DFT results

formula; system; theory; remark; result
amorphous InGaZnO4 of low density (4.75 g/cm³); "O atom (bonded to 2 In and 1 Ga; to 2 In, 1 Ga and 1 Zn without the defect; 3.87 Å from the defect) at interstitial H (charge -1; as H on metal; nearest metals Ga at 1.6 Å, In at 2.6 Å, Zn at 2.7 Å, In at 3.4 Å and Ga at 3.6 Å)"; r2SCAN meta-GGA; "such values missed their lab check; a learned potential made the glass; usually not the lowest form at this charge"; "¹⁷O QCC (C_Q) 4.46 MHz; EFG asymmetry parameter η 0.39"
amorphous multicomponent oxide with In, Ga and Zn cations in a mole ratio of 3:1:2; O atom (bonded to 1 Ga and 3 Zn at 1.91 to 2.02 Å), pristine structure from quench run 1; r2SCAN with semicore states; "such values missed their lab check; a learned potential made the glass"; ¹⁷O QCC (C_Q) -1.98 MHz
amorphous multicomponent oxide with In, Ga and Zn cations in a mole ratio of 1:3:6; "O atom (bonded to 4 Zn; to 3 Zn without the defect; 3.35 Å from the defect) at interstitial H (charge -1; as a hydroxyl; nearest metals Zn at 2.5 Å, Ga at 2.5 Å, In at 2.6 Å, Zn at 2.6 Å and Zn at 2.9 Å)"; LAK on r2SCAN geometries; "such values missed their lab check; a learned potential made the glass; metals trap two of the electrons, and in HSE06 such forms are almost never as stable as charge +1; includes a lasting rearrangement of the glass"; ¹⁷O QCC (C_Q) -1.78 MHz
Ga-Zn-O in the amorphous phase (Ga:Zn at. ratio 1:1); O atom (bonded to 3 Ga at 1.85 to 2.01 Å), pristine structure from quench run 2; HSE06 on r2SCAN geometries; "such values missed their lab check; a learned potential made the glass"; ¹⁷O QCC (C_Q) 6.18 MHz
amorphous multicomponent oxide with In, Ga and Zn cations in a mole ratio of 2:1:1; "O atom (bonded to 2 In, 1 Ga and 1 Zn; 3.89 Å from the defect) at interstitial H (charge +1; as a hydroxyl; nearest metals Ga at 2.4 Å, In at 2.5 Å, Zn at 2.6 Å, In at 2.6 Å and Zn at 3.0 Å)"; r2SCAN meta-GGA; "such values missed their lab check; a learned potential made the glass"; "¹⁷O QCC (C_Q) 2.20 MHz; EFG asymmetry parameter η 0.73"
In-Zn-O in the amorphous phase (In:Zn at. ratio 1:1); "O atom (bonded to 2 In and 2 Zn; 3.33 Å from the defect) at an O vacancy (charge 0; the missing O was bonded to 2 In and 1 Zn; nearest metals In at 1.7 Å, Zn at 1.7 Å, In at 1.8 Å, Zn at 3.4 Å and Zn at 3.5 Å)"; r2SCAN meta-GGA; "such values missed their lab check; a learned potential made the glass; the sign means little, as η is near 1"; "¹⁷O QCC (C_Q) -2.67 MHz; EFG asymmetry parameter η 0.95"
amorphous multicomponent oxide with In, Ga and Zn cations in a mole ratio of 5:1:3; "O atom (bonded to 1 In, 1 Ga and 2 Zn; 3.65 Å from the defect) at an O vacancy (charge +2; the missing O was bonded to 2 In and 2 Zn; nearest metals In at 2.4 Å, Zn at 2.5 Å, Zn at 2.5 Å, In at 2.7 Å and Zn at 3.0 Å)"; HSE06 on r2SCAN geometries; "such values missed their lab check; a learned potential made the glass"; ¹⁷O QCC (C_Q) -3.06 MHz
amorphous multicomponent oxide with In, Ga and Zn cations in a mole ratio of 1:3:2; "O atom (bonded to 2 In, 1 Ga and 1 Zn; 3.68 Å from the defect) at interstitial H (charge +1; as a hydroxyl; nearest metals Zn at 2.5 Å, In at 2.5 Å, Ga at 2.5 Å, Zn at 2.6 Å and In at 2.7 Å)"; LAK on r2SCAN geometries; "such values missed their lab check; a learned potential made the glass"; ¹⁷O QCC (C_Q) -2.84 MHz
amorphous In-Zn oxide (In:Zn = 1:3); "O atom (bonded to 1 In and 2 Zn; 3.64 Å from the defect) at an O vacancy (charge +2; the missing O was bonded to 2 In and 2 Zn; nearest metals In at 2.2 Å, Zn at 2.5 Å, Zn at 2.5 Å, In at 2.7 Å and In at 3.2 Å)"; LAK on r2SCAN geometries; "such values missed their lab check; a learned potential made the glass"; ¹⁷O QCC (C_Q) 3.51 MHz
amorphous In-Ga-Zn oxide (In:Ga:Zn = 4:2:3); "O atom (bonded to 2 In and 2 Zn; 3.11 Å from the defect) at an O vacancy (charge 0; the missing O was bonded to 3 In and 1 Zn; nearest metals In at 1.7 Å, In at 2.1 Å, Zn at 2.4 Å, In at 2.7 Å and Zn at 3.1 Å)"; r2SCAN meta-GGA; "such values missed their lab check; a learned potential made the glass; it may ionize in a larger cell"; "¹⁷O QCC (C_Q) 2.34 MHz; EFG asymmetry parameter η 0.09"
amorphous multicomponent oxide with In, Ga and Zn cations in a mole ratio of 10:1:1; O atom (bonded to 2 In and 1 Zn at 1.93 to 2.08 Å), pristine structure from quench run 4; HSE06 on r2SCAN geometries; "such values missed their lab check; a learned potential made the glass"; ¹⁷O QCC (C_Q) 5.08 MHz
amorphous Ga-Zn oxide (Ga:Zn = 2:1); O atom (bonded to 1 Ga and 2 Zn at 1.82 to 1.93 Å), defect-free, quenched sample 1; LAK on r2SCAN geometries; "such values missed their lab check; a learned potential made the glass"; ¹⁷O QCC (C_Q) 4.57 MHz
amorphous In-Ga-Zn oxide (In:Ga:Zn = 1:2:1); O atom (bonded to 2 In, 1 Ga and 1 Zn at 1.99 to 2.20 Å), defect-free, quenched sample 1; HSE06 on r2SCAN geometries; "such values missed their lab check; a learned potential made the glass"; ¹⁷O QCC (C_Q) -2.72 MHz
amorphous multicomponent oxide with In, Ga and Zn cations in a mole ratio of 1:1:4; O atom (bonded to 1 In, 1 Ga and 1 Zn at 1.86 to 2.14 Å), pristine structure from quench run 4; HSE06 on r2SCAN geometries; "such values missed their lab check; a learned potential made the glass"; ¹⁷O QCC (C_Q) 4.98 MHz
Ga-Zn-O in the amorphous phase (Ga:Zn at. ratio 1:2); "O atom (bonded to 4 Zn; 3.29 Å from the defect) at an O vacancy holding one H (charge +1; as H on metal; the missing O was bonded to 4 Zn; nearest metals Zn at 1.8 Å, Zn at 2.0 Å, Zn at 2.5 Å, Zn at 3.0 Å and Ga at 3.0 Å)"; LAK on r2SCAN geometries; "such values missed their lab check; a learned potential made the glass"; ¹⁷O QCC (C_Q) -1.73 MHz
amorphous multicomponent oxide with In, Ga and Zn cations in a mole ratio of 2:3:1; "O atom (bonded to 1 In and 2 Ga; 2.12 Å from the defect) at an O vacancy (charge +2; the missing O was bonded to 1 In, 2 Ga and 1 Zn; nearest metals Ga at 1.9 Å, Ga at 2.2 Å, Zn at 2.3 Å, In at 2.7 Å and Ga at 3.0 Å)"; r2SCAN meta-GGA; "such values missed their lab check; a learned potential made the glass"; "¹⁷O QCC (C_Q) 6.27 MHz; EFG asymmetry parameter η 0.16"